| Formula | Case | Theory | Remark | ⁶⁹Ga isotropic hyperfine coupling [MHz] | Axial hyperfine coupling constant b of ⁶⁹Ga (with A∥ = a + 2b) [MHz] |
|---|---|---|---|---|---|
| GaN | Cd_Ga–Mn_Ga, charge 0, spin 3/2, about Cs symmetry, nucleus: Ga with 4 N at 1.93 to 1.96 Å, 3.21 Å from the atom with the most spin, mean of 2 alike | hybrid DFT (HSE06) | the isotropic part lacks core polarization | 30.8 | 1.77 |